DFT (r2SCAN) run on tetragonal CaSb2O4 (space group #135) finished: r2SCAN gap without the coupling = 2.96 eV
DFT (r2SCAN) run on monoclinic Na3PaGe2Te6 (space group #12) finished: r2SCAN gap without the coupling = 1.06 eV
DFT (r2SCAN) run on tetragonal Na2LiCoF6 (space group #87) finished: r2SCAN gap without the coupling = 2.53 eV
DFT (r2SCAN) run on triclinic SeF (space group #1) finished: r2SCAN gap without the coupling = 1.20 eV
DFT (r2SCAN) run on monoclinic Li2AlB5O10 (space group #14) finished: r2SCAN gap without the coupling = 6.30 eV
DFT (r2SCAN) run on monoclinic C6H9BBr3P (space group #14) finished: r2SCAN gap without the coupling = 4.10 eV
DFT (r2SCAN) run on tetragonal BaZnAsF (space group #129) finished: r2SCAN gap without the coupling = 0.59 eV
DFT (r2SCAN) run on monoclinic Ba2CeAg2S5 (space group #12) finished: r2SCAN gap without the coupling = 0.46 eV
DFT (r2SCAN) run on monoclinic RaSn2O2(OH)2 (space group #11) finished: r2SCAN gap without the coupling = 2.31 eV
DFT (r2SCAN) run on triclinic C10H20O2Si (space group #2) finished: r2SCAN gap without the coupling = 5.80 eV
DFT (r2SCAN) run on CsAgBaCl4 (space group P21/m) finished: r2SCAN gap without the coupling = 3.87 eV
DFT (r2SCAN) run on hexagonal zinc borate phosphate (space group #174) finished: r2SCAN gap without the coupling = 3.82 eV
DFT (r2SCAN) run on monoclinic Sb3AsSe6 (space group #11) finished: r2SCAN gap without the coupling = 0.15 eV
DFT (r2SCAN) run on triclinic K4SnSiS6 (space group #1) finished: r2SCAN gap without the coupling = 2.91 eV
DFT (r2SCAN) run on monoclinic Rb2UO2F4 (space group #12) finished: r2SCAN gap without the coupling = 2.90 eV
DFT (r2SCAN) run on monoclinic CdAl2I8 (space group #12) finished: r2SCAN gap without the coupling = 2.72 eV
DFT (r2SCAN) run on alpha′H-calcium orthosilicate finished: r2SCAN gap without the coupling = 5.21 eV
DFT (r2SCAN) run on Se (space group C2/c) finished: r2SCAN gap without the coupling = 0.50 eV; vs expt.: Se (P3121): band gap = 1.8 eV (0 K)
DFT (r2SCAN) run on tetragonal RbTlCaCl4 (space group #107) finished: r2SCAN gap without the coupling = 4.87 eV
DFT (r2SCAN) run on rhombohedral Bi6SiTe10 (space group #166) finished: r2SCAN gap without the coupling = 0.76 eV
DFT (r2SCAN) run on TaRhGe (space group F-43m) finished: r2SCAN gap without the coupling = 1.31 eV
DFT (r2SCAN) run on Ca10O(PO4)6 (space group P-6) finished: r2SCAN gap without the coupling = 3.49 eV
DFT (r2SCAN) run on Rb2VSe2S (space group C2/m) finished: r2SCAN gap without the coupling = 0.86 eV
DFT (r2SCAN) run on triclinic C18F16 (space group #2) finished: r2SCAN gap without the coupling = 2.64 eV
DFT (r2SCAN) run on monoclinic C35H27N3O2 (space group #5) finished: r2SCAN gap without the coupling = 3.40 eV
DFT (r2SCAN) run on monoclinic Na2TiSe3 (space group #11) finished: r2SCAN gap without the coupling = 0.79 eV
DFT (r2SCAN) run on orthorhombic silicon(IV) oxide (space group #33) finished: r2SCAN gap without the coupling = 6.45 eV; vs expt.: SiO2 (amorphous): band gap = 8.9 eV (approximate)
DFT (r2SCAN) run on tetragonal Ba3In2O5Te (space group #123) finished: r2SCAN gap without the coupling = 0.25 eV
DFT (r2SCAN) run on triclinic P2S7 (space group #2) finished: r2SCAN gap without the coupling = 2.04 eV
DFT (r2SCAN) run on orthorhombic Ba3AsP (space group #65) finished: r2SCAN gap without the coupling = 0.39 eV
DFT (r2SCAN) run on monoclinic BaBeSiO4 (space group #8) finished: r2SCAN gap without the coupling = 5.21 eV
DFT (r2SCAN) run on NaAcOCl2 (space group P4/nmm) finished: r2SCAN gap without the coupling = 4.96 eV